Simulation summary

Within r²SCAN, B$_2$GaRu$_2$ (I4/mmm, no. 139) is found to have a (ρλ)_max (worst transport axis) of 49.7 ×10⁻¹⁶ Ω m². Within r2SCAN+U, monoclinic NaO$_5$PV is found to have a single-crystal elastic constant C44 of 47.1 GPa, a single-crystal elastic constant C55 of 74.4 GPa, a single-crystal elastic constant C66 of 63.0 GPa, a single-crystal elastic constant C15 of 26.6 GPa, a single-crystal elastic constant C25 of 7.5 GPa and a single-crystal elastic constant C35 of 11.2 GPa. Within r²SCAN, Au$_4$Cu$_5$Ta (P4/mmm, no. 123) is found to have a (ρλ)_max (worst transport axis) of 33.2 ×10⁻¹⁶ Ω m². Ba3Ca2Mg3 (Immm) was studied in r²SCAN, where its bulk modulus B equals 16 GPa. Within r2SCAN shifted to the HSE06 gap, AlBiO$_8$P$_2$ (C2/m, no. 12) is found to have a refractive index n$_b$ at 589 nm of 1.81, an index of refraction for 589 nm light polarized perpendicular to the bc-plane of 1.84 and an index of refraction for c-polarized light (589 nm) of 1.88. Within r2SCAN+rVV10, F$_2$OPt (Pca2$_1$, no. 29) is found to have a Pt–F nearest-neighbor distance of 1.89 Å and a Pt–O nearest-neighbor distance of 1.97 Å. K$_3$O$_8$RhV$_2$ (P-3m1, no. 164) was studied in r²SCAN, where its volume equals 14.5 A^3/atom. Within r2SCAN+U, ClFe$_3$O$_{10}$Te$_3$ (P2$_1$/c, no. 14) is found to have a Cl 3p electron count per atom (filled states) of 5.6, a centroid of the occupied Cl 3p PDOS (E$_{VBM}$ = 0) of -1.24 eV, an O 2p electron count per atom (filled states) of 5.1 and a centroid of the occupied O 2p PDOS (E$_{VBM}$ = 0) of -2.92 eV. C2H12MoN6O4 (P21/m) was studied in HSE06, where its theoretical minimum direct band gap equals 5.77 eV and its theoretical electronic band gap E$_g$ with SOC included equals 5.70 eV. BaIrZn$_3$ (P4/nmm, no. 129) was studied in r²SCAN, where its interband ε$_2$ at 0.5 eV equals 5.9, its interband ε$_2$ at 0.75 eV equals 5.4, its interband ε$_2$ at 1 eV equals 4.2, its interband ε$_2$ at 1.25 eV equals 4.5, its interband ε$_2$ at 1.5 eV equals 4.0 and its interband ε$_2$ at 2 eV equals 4.2. Within r2SCAN+rVV10, Au$_2$Ba$_3$Bi$_2$ (C2/m, no. 12) is found to have an interband ε$_2$ at 3 eV of 9.8 and an interband ε$_2$ at 5 eV of 6.6. InNbO$_3$ (R-3, no. 148) was studied in r²SCAN, where its m$_e$* (DOS) equals 6.2 m_e, its conduction band effective density of states N$_c$ at 300 K equals 3.9e+20 cm⁻³, its energy difference between the first and second conduction bands equals 0.08 eV, its hole effective mass equals 0.58 m_e, its hole density-of-states effective mass equals 0.58 m_e and its effective valence band density of states (300 K) equals 1.1e+19 cm⁻³. Mn$_4$S$_8$Sn (R-3m, no. 166) was studied in r2SCAN + spin-orbit coupling, where its μ₀M_spin equals 0.61 T. BrF$_6$Np$_2$ (C2/m, no. 12) was studied in r2SCAN shifted to the HSE06 gap, where its optical permittivity ε$_{opt}$ equals 21.3, its optical constant n at 589 nm equals 1.75, its static electronic birefringence equals 5.791, its birefringence at a wavelength of 589 nm equals 0.418, its absorption threshold for vertical transitions at α = 1 μm⁻¹ equals 0.33 eV and its theoretical onset–gap separation (E$_{onset}$ − E$_{gap}$) equals 0.07 eV. Sr3Ga2 (C2/c) was studied in r²SCAN, where its zz component of the Ga electric-field-gradient tensor in its principal axis system equals -4.63 ×10²¹ V/m², its η$_Q$(Ga) equals 0.57, its magnitude of the Ga quadrupole coupling constant equals 19.1 MHz and its highest ν$_{NQR}$(Ga) equals 10.1 MHz. Mn3SnCl8 (R-3m) was studied in HSE06, where its theoretical minimum direct band gap equals 4.11 eV and its theoretical electronic band gap E$_g$ with SOC included equals 3.98 eV.